DFT results

Formula	Space group	Method	Remark	Formation energy [eV/atom]
CaNiPd	Imma	GGA-PBEsol	-	-0.44
monoclinic strontium scandate	P2_1/m	GGA-PBEsol	-	-3.42
orthorhombic In2Mg3Ti3	Amm2	HSE	-	-0.03
tetragonal AsCuFSr	P4/nmm	SevenNet-0 (machine-learned potential)	-	-1.74
BaCaSbBr	R-3m	LDA	-	-1.77
KCuS	P-6m2	r²SCAN	-	-0.85
Na2In3BrCl4	C2/m	PET-MAD-S 1.6 (machine-learned potential)	-	-1.34
RbMoSO6	P312	r²SCAN	-	-1.54
monoclinic ordered YScSe1.5S0.5	Pm	GGA-PBEsol	-	-1.87
tetragonal Au2MgSe4Si	I-42m	SCAN	-	-0.42
Au2CdGeSeSTe2	Cm	r²SCAN	-	-0.18
monoclinic CuKMgS2	P2/c	r²SCAN	-	-1.19
tetragonal InMg2Zr	P4/mmm	revTPSS	doubtful: it includes the strain energy of another functional's geometry	-0.04
orthorhombic MoNb3W	Cmcm	PET-OMAD-S (machine-learned potential)	-	-0.07
monoclinic CrMo2Na3O6	C2/m	OFR2	not the ground state; doubtful: it includes the strain energy of another functional's geometry	-1.80
tetragonal AuIn3P2Se2	P-4m2	LDA	-	-0.18
rhombohedral FeZn3Zr2	R-3m	WC	doubtful: it includes the strain energy of another functional's geometry	-0.27
rhombohedral CGe3Si3Zr	R3m	MACE-MPA-0 (machine-learned potential)	-	0.05
HgCd2Se3	Cc	GGA-PBEsol	-	-0.44
hexagonal CaKP	P-62m	r²SCAN	-	-0.62
SnGeSeTe	P4mm	MACE-MPA-0 (machine-learned potential)	-	-0.26
LaAuAs	P63/mmc	TM	-	-0.99
beta-silver cadmium iodide	I-42m	HSE	-	-0.63
tetragonal CuF4Sr	I4/mcm	GGA-PBEsol	-	-2.73
hexagonal Pt6Si4Ti	P-6m2	GGA-PBEsol	-	-0.73
orthorhombic AlPt2Sr2	Immm	r²SCAN	-	-0.94
ZrSn3S7Se	P3m1	r2SCAN+rVV10	-	-0.89
monoclinic AuBr4K5	C2/m	GGA-PBEsol	-	-1.48
hexagonal ordered AuGa0.5Al0.5O2	P-6m2	vdW-DF-cx	-	-1.66
monoclinic Pb5SnTe6	C2/m	LDA	doubtful: it includes the strain energy of another functional's geometry	-0.31
rhombohedral HfI6Rb2	R-3	rVV10	-	-1.55
InAlTeS2	Cm	rVV10	-	-0.62